Simulation summary

monoclinic Ir$_{2}$TaZr (space group Pm, No. 6) | HSE | average volume per atom 17.1 Å3/atom
Sc2YAl2N5 (space group R3m), +1.5% biaxial strain in the (0001) plane | DFT-LDA | strain energy per atom 6.901 meV per atom | avg. in-plane stress (+ = tension) 7.304 GPa
rhombohedral GaZn (space group R$\bar{3}$m, No. 166) | HSE | average volume per atom 16.6 Å3/atom
rhombohedral Ga$_{2}$PSb (space group R3m, No. 160) | r²SCAN | unit cell dimension a 4.097 Å | cell length c 20.15 Å | ρ$_{calc}$ 4.968 g/cm^3 | mean NN distance 2.438 Å